Calculated properties

DFT (PBE) predicts that ScInGa2O6 (P-3m1) has an atomic volume of 12 Å^3/atom.

DFT (PBE) gives HfZrTa2O8 (C222) a crystallographic density D_x of 7.635 g/cm³, an avg. NN distance r_NN of 2.054 Å, a lattice parameter a of 5.721 Å, a lattice constant b of 10.09 Å, a c of 5.723 Å and a Ta-site bond length averaged over the 6 nearest neighbours of 2.054 Å.

DFT (PBE) gives Sr2HfSnO6 (P4/mmm) (at 6 GPa) (remark: doubtful) a hole effective mass (harmonic mean over directions) of 1.243 mₑ.

DFT (PBEsol) predicts that Au3Se2 (P-421m) has an average DOS within approximately ±0.2 eV of the Fermi level of 0.713 states/eV per atom.